DFT results

NiAl (CsCl prototype), Σ5 (310)[001] symmetric tilt GB, Cu on Al site, areal solute density 1/0.78 nm⁻² by DFT-PBEsol (remark: not checked against measurements) => lowest segregation energy, referenced to a substitutional site in bulk NiAl (negative values favour segregation) -0.51 eV